formula & symmetry & system & theory & remark & result \\
\hline
H2MgF4 & #12 & - & r2SCAN-L & - & average electron effective mass 0.54 m_0 \\
Sb4Se3 & R-3m & +3% biaxial strain in the (0001) plane & rev-vdW-DF2 & - & lattice constant a 4.291 angstrom; length of lattice vector c 37.99 angstrom; mass density 5.952 g/cm³; ⟨d_NN⟩ 2.915 angstrom; minimum distance from Sb to its nearest neighbors 2.875 angstrom; distance from antimony to the furthest atom in its first coordination sphere 3.038 angstrom \\
La2HfO2 & #139 & - & HISS+SOC & - & average DOS within approximately ±0.2 eV of the Fermi level 0.594 states/eV per atom \\
ZrCrSb & #62 & - & PBEsol+DMFT & - & max. long-lived d moment (PM state) 3.578 Bohr magnetons; max. instantaneous d moment 3.819 Bohr magnetons \\
BaPb2Te2Se & #71 & - & r²SCAN & - & volume 35.7 A^3/atom \\
Sn3PtS3Se5 & #156 & - & r2SCAN+rVV10 & - & volume 23.9 A^3/atom \\
Pb7Se6Te & #12 & - & LAK & doubtful & average electron effective mass 0.18 m_0 \\
Cd3Hg5O8 & P1 & at 4 GPa & rev-vdW-DF2 & doubtful & orientationally averaged effective hole mass (harmonic average) 1.161 m_0 \\